Simulation summary

| Crystal | Space group | System | Theory | Result | experiment |
|---|---|---|---|---|---|
| orthorhombic LaCrGe<sub>2</sub> | No. 63 | shear strain of +1.12% between the [100] and [001] directions | WC | net moment 0.86 μB per atom | - |
| Ni | - | uniaxial strain ∥ [001]: +0.8% | RPBE | density of states within about 0.2 eV of the Fermi level 1.669 states/eV per atom; mean Fermi velocity 2.795 10⁵ m/s; spin polarisation near the Fermi level -80.34 %; largest spin moment on one atom 0.648 μB | unstrained Ni (fcc, Fm-3m): ordered moment 0.6 μB (for Ni, 0 K, neutron diffraction) |
| RbNbO3 | P4mm | on the lattice of KNbO3 | HSE | calculated band gap 2.74 eV | - |
| monoclinic Hf<sub>2</sub>CN | No. 5 | biaxial ε<sub>∥</sub> = +0.75%, (001) plane | PET-OMAD-S (machine-learned potential) | energy relative to the unstrained cell 1.950 meV/atom; mean in-plane stress, positive in tension 3.502 GPa | - |
| rhombohedral Li<sub>2</sub>CdZnP<sub>2</sub> | No. 160 | under uniaxial strain of -4.5% in the [1-100] direction, other dimensions fixed | GGA-PBE | hole mass (harmonic mean over directions) 0.246 m_e; energy relative to the unstrained cell 13.89 meV/atom; uniaxial stress, positive in tension -5.767 GPa | - |
| HfZrO4 | P-4m2 | - | SevenNet-0 (machine-learned potential) | energy of formation -3.43 eV per atom | - |
| SiGe5N8 | I-4 | - | GGA-PBEsol | mean electron mass 0.25 electron masses | - |
| trigonal Mg<sub>6</sub>S<sub>4</sub>TeSe | No. 143 | - | GGA-PBEsol | volume 24.6 Å³ per atom | - |
| trigonal InAlN<sub>2</sub> | No. 156 | biaxial ε<sub>∥</sub> = +1%, (0001) plane | PET-OMat-S (machine-learned potential) | energy relative to the unstrained cell 2.473 meV/atom; mean in-plane stress, positive in tension 2.950 GPa | - |
| perovskite NaMgF<sub>3</sub> | No. 62 | uniaxial strain ∥ [100]: +4.5% | SevenNet-l3i5 (machine-learned potential) | energy relative to the unstrained cell 7.440 meV/atom; uniaxial stress, positive in tension 4.535 GPa | - |
| monoclinic LiGaSiO<sub>4</sub> | No. 12 | - | GGA-PBEsol | mean electron mass 0.41 electron masses | - |
| trigonal Ga<sub>2</sub>InP<sub>3</sub> | No. 156 | biaxial ε<sub>∥</sub> = -2.25%, (0001) plane | PET-OMAD-S (machine-learned potential) | volume 21.1 Å³ per atom | - |